formula  case  theory  remark  total electron-impact ionization cross section Q_ion(8 eV) [Å²]  total electron-impact ionization cross section Q_ion(10 eV) [Å²]  total electron-impact ionization cross section Q_ion(12 eV) [Å²]  total electron-impact ionization cross section Q_ion(15 eV) [Å²]  total electron-impact ionization cross section Q_ion(20 eV) [Å²]  total electron-impact ionization cross section Q_ion(30 eV) [Å²]
gaseous Ga(C5Me5)Me  name: methyl(pentamethylcyclopentadienyl)gallium  binary-encounter-Bethe (BEB) theory on Hartree-Fock orbitals with an ωB97M-V threshold  not checked against measurements  0.518  1.76  3.04  5.37  11.8  21.1